Task: estimate the DFT-r2SCAN result for a rhenium substitutional on silicon (Re_Si) in α-quartz silica in No. 154 (overall spin moment 1 μB when the defect charge is +2, 2 μB when it is +1) (remark: such barriers missed their lab check, and real ones can be far lower).
Answer: classical hole-capture energy barrier from the crossing of the configuration-coordinate curves, initial charge +1 0.02 eV and Eb (Marcus), hole capture, q = +1 0.02 eV